At the r²SCAN level, Ba2Sr2CaO5 (Cm) (remark: doubtful: the cell and its end members may not have kept one structure) shows an enthalpy of mixing ΔH$_{mix}$ from the I4/m end members Sr$_{4}$CaO$_{5}$ and Ba$_{4}$CaO$_{5}$ of 23.58 meV per atom.